Simulation summary

When Cu₂BaP₄ in Fddd, No. 70 (structure optimized with r2SCAN, axes chosen so that c > b > a) is calculated with r2SCAN + Boltzmann transport with a constant mean free path (remark: not checked against measurements), the three-axis average of the transverse orbital MR at a field-mean free path product of 100 T nm is 1.8 %, the three-axis average of the transverse orbital MR at a field-mean free path product of 1000 T nm is 88 %, the longitudinal Lorentz-force magnetoresistance Δρ/ρ_0 (three-axis mean, B × mean free path = 100 T nm) is 0.24 % and the longitudinal Lorentz-force magnetoresistance Δρ/ρ_0 (three-axis mean, B × mean free path = 1000 T nm) is 5.8 %. We ran r2SCAN + Boltzmann transport with a constant mean free path on Be₅Pd in F4̄3m, No. 216 (r2SCAN-relaxed structure) (remark: not checked against measurements) and found that its three-axis average of the transverse orbital MR at a field-mean free path product of 100 T nm is 0.95 %, its three-axis average of the transverse orbital MR at a field-mean free path product of 1000 T nm is 65 %, its longitudinal Lorentz-force magnetoresistance Δρ/ρ_0 (three-axis mean, B × mean free path = 100 T nm) is 0.23 % and its longitudinal Lorentz-force magnetoresistance Δρ/ρ_0 (three-axis mean, B × mean free path = 1000 T nm) is 4.6 %. When Ba3Sn5 in Cmcm (r2SCAN structure, axes b < a < c) is calculated with r2SCAN + Boltzmann transport with a constant mean free path (remark: not checked against measurements), the three-axis average of the transverse orbital MR at a field-mean free path product of 100 T nm is 2.8 %, the three-axis average of the transverse orbital MR at a field-mean free path product of 1000 T nm is 77 %, the longitudinal Lorentz-force magnetoresistance Δρ/ρ_0 (three-axis mean, B × mean free path = 100 T nm) is 1.5 % and the longitudinal Lorentz-force magnetoresistance Δρ/ρ_0 (three-axis mean, B × mean free path = 1000 T nm) is 28 %. We ran r2SCAN+SOC + Boltzmann transport with a constant mean free path on Ir₂LaGe₂ in P4/nmm, No. 129 (r2SCAN-relaxed structure) (remark: not checked against measurements) and found that its three-axis average of the transverse orbital MR at a field-mean free path product of 100 T nm is 1.0 %, its three-axis average of the transverse orbital MR at a field-mean free path product of 1000 T nm is 31 %, its longitudinal Lorentz-force magnetoresistance Δρ/ρ_0 (three-axis mean, B × mean free path = 100 T nm) is 0.22 % and its longitudinal Lorentz-force magnetoresistance Δρ/ρ_0 (three-axis mean, B × mean free path = 1000 T nm) is 4.9 %. We ran r2SCAN + Boltzmann transport with a constant mean free path on Sn₃AlZr₅ in P6₃/mcm, No. 193 (r2SCAN-relaxed structure) (remark: not checked against measurements) and found that its three-axis average of the transverse orbital MR at a field-mean free path product of 100 T nm is 4.5 %, its three-axis average of the transverse orbital MR at a field-mean free path product of 1000 T nm is 89 %, its longitudinal Lorentz-force magnetoresistance Δρ/ρ_0 (three-axis mean, B × mean free path = 100 T nm) is 1.9 % and its longitudinal Lorentz-force magnetoresistance Δρ/ρ_0 (three-axis mean, B × mean free path = 1000 T nm) is 27 %. We ran r2SCAN + Boltzmann transport with a constant mean free path on PdMg₂La in Cmcm, No. 63 (after r2SCAN structural relaxation, unit cell with a < c < b) (remark: not checked against measurements) and found that its three-axis average of the transverse orbital MR at a field-mean free path product of 100 T nm is 4.1 %, its three-axis average of the transverse orbital MR at a field-mean free path product of 1000 T nm is 94 %, its longitudinal Lorentz-force magnetoresistance Δρ/ρ_0 (three-axis mean, B × mean free path = 100 T nm) is 2.3 % and its longitudinal Lorentz-force magnetoresistance Δρ/ρ_0 (three-axis mean, B × mean free path = 1000 T nm) is 31 %. When Sn₃Zr₅N in P6₃/mcm, No. 193 (r2SCAN-relaxed structure) is calculated with HSE06 + Boltzmann transport with a constant mean free path (remark: not checked against measurements), the three-axis average of the transverse orbital MR at a field-mean free path product of 100 T nm is 4.2 %, the three-axis average of the transverse orbital MR at a field-mean free path product of 1000 T nm is 110 %, the longitudinal Lorentz-force magnetoresistance Δρ/ρ_0 (three-axis mean, B × mean free path = 100 T nm) is 1.7 % and the longitudinal Lorentz-force magnetoresistance Δρ/ρ_0 (three-axis mean, B × mean free path = 1000 T nm) is 23 %. When Al₂Ni₆Y₃ in Im3̄m, No. 229 (r2SCAN-relaxed structure) is calculated with PBEsol + Boltzmann transport with a constant mean free path (remark: not checked against measurements), the three-axis average of the transverse orbital MR at a field-mean free path product of 100 T nm is 4.3 %, the three-axis average of the transverse orbital MR at a field-mean free path product of 1000 T nm is 76 %, the longitudinal Lorentz-force magnetoresistance Δρ/ρ_0 (three-axis mean, B × mean free path = 100 T nm) is 2.5 % and the longitudinal Lorentz-force magnetoresistance Δρ/ρ_0 (three-axis mean, B × mean free path = 1000 T nm) is 31 %. When Ga₃Nb₂Hf₃ in P6₃/mcm, No. 193 (r2SCAN-relaxed structure) is calculated with PBEsol + Boltzmann transport with a constant mean free path (remark: not checked against measurements), the three-axis average of the transverse orbital MR at a field-mean free path product of 100 T nm is 2.8 %, the three-axis average of the transverse orbital MR at a field-mean free path product of 1000 T nm is 59 %, the longitudinal Lorentz-force magnetoresistance Δρ/ρ_0 (three-axis mean, B × mean free path = 100 T nm) is 1.3 % and the longitudinal Lorentz-force magnetoresistance Δρ/ρ_0 (three-axis mean, B × mean free path = 1000 T nm) is 24 %. When Os₂B₃ in P6₃/mmc, No. 194 (r2SCAN-relaxed structure) is calculated with PBEsol + Boltzmann transport with a constant mean free path (remark: not checked against measurements), the three-axis average of the transverse orbital MR at a field-mean free path product of 100 T nm is 0.72 %, the three-axis average of the transverse orbital MR at a field-mean free path product of 1000 T nm is 23 %, the longitudinal Lorentz-force magnetoresistance Δρ/ρ_0 (three-axis mean, B × mean free path = 100 T nm) is 0.27 % and the longitudinal Lorentz-force magnetoresistance Δρ/ρ_0 (three-axis mean, B × mean free path = 1000 T nm) is 4.6 %. We ran PBEsol + Boltzmann transport with a constant mean free path on Pb₃Sr₂ in P4/mbm, No. 127 (r2SCAN-relaxed structure) (remark: not checked against measurements) and found that its three-axis average of the transverse orbital MR at a field-mean free path product of 100 T nm is 2.3 %, its three-axis average of the transverse orbital MR at a field-mean free path product of 1000 T nm is 41 %, its longitudinal Lorentz-force magnetoresistance Δρ/ρ_0 (three-axis mean, B × mean free path = 100 T nm) is 1.0 % and its longitudinal Lorentz-force magnetoresistance Δρ/ρ_0 (three-axis mean, B × mean free path = 1000 T nm) is 15 %. We ran LAK + Boltzmann transport with a constant mean free path on NiHf₅Sb₃ in P6₃/mcm, No. 193 (r2SCAN-relaxed structure) (remark: not checked against measurements) and found that its three-axis average of the transverse orbital MR at a field-mean free path product of 100 T nm is 3.9 %, its three-axis average of the transverse orbital MR at a field-mean free path product of 1000 T nm is 100 %, its longitudinal Lorentz-force magnetoresistance Δρ/ρ_0 (three-axis mean, B × mean free path = 100 T nm) is 1.7 % and its longitudinal Lorentz-force magnetoresistance Δρ/ρ_0 (three-axis mean, B × mean free path = 1000 T nm) is 24 %. When Rh₃Li₂B₂ in Pbam, No. 55 (r2SCAN cell and atomic positions, with b > a > c) is calculated with HSE06 + Boltzmann transport with a constant mean free path (remark: not checked against measurements), the three-axis average of the transverse orbital MR at a field-mean free path product of 100 T nm is 1.1 %, the three-axis average of the transverse orbital MR at a field-mean free path product of 1000 T nm is 30 %, the longitudinal Lorentz-force magnetoresistance Δρ/ρ_0 (three-axis mean, B × mean free path = 100 T nm) is 0.34 % and the longitudinal Lorentz-force magnetoresistance Δρ/ρ_0 (three-axis mean, B × mean free path = 1000 T nm) is 9.0 %. We ran r2SCAN + Boltzmann transport with a constant mean free path on NiYSi in Pnma, No. 62 (relaxed using the r2SCAN functional, b the shortest axis and c the longest) (remark: not checked against measurements) and found that its three-axis average of the transverse orbital MR at a field-mean free path product of 100 T nm is 2.3 %, its three-axis average of the transverse orbital MR at a field-mean free path product of 1000 T nm is 49 %, its longitudinal Lorentz-force magnetoresistance Δρ/ρ_0 (three-axis mean, B × mean free path = 100 T nm) is 1.3 % and its longitudinal Lorentz-force magnetoresistance Δρ/ρ_0 (three-axis mean, B × mean free path = 1000 T nm) is 23 %. We ran LAK + Boltzmann transport with a constant mean free path on LuAgSi in P-62m (r2SCAN structure) (remark: not checked against measurements) and found that its three-axis average of the transverse orbital MR at a field-mean free path product of 100 T nm is 2.9 %, its three-axis average of the transverse orbital MR at a field-mean free path product of 1000 T nm is 100 %, its longitudinal Lorentz-force magnetoresistance Δρ/ρ_0 (three-axis mean, B × mean free path = 100 T nm) is 0.80 % and its longitudinal Lorentz-force magnetoresistance Δρ/ρ_0 (three-axis mean, B × mean free path = 1000 T nm) is 16 %. We ran r2SCAN + Boltzmann transport with a constant mean free path on AgTe3 in Im-3m (r2SCAN structure) (remark: not checked against measurements; without dispersion, so weakly bound layers or chains may lie too far apart; the lattice has imaginary phonons at 295 K in one or more functionals) and found that its three-axis average of the transverse orbital MR at a field-mean free path product of 100 T nm is 4.4 %, its three-axis average of the transverse orbital MR at a field-mean free path product of 1000 T nm is 66 %, its longitudinal Lorentz-force magnetoresistance Δρ/ρ_0 (three-axis mean, B × mean free path = 100 T nm) is 1.5 % and its longitudinal Lorentz-force magnetoresistance Δρ/ρ_0 (three-axis mean, B × mean free path = 1000 T nm) is 14 %.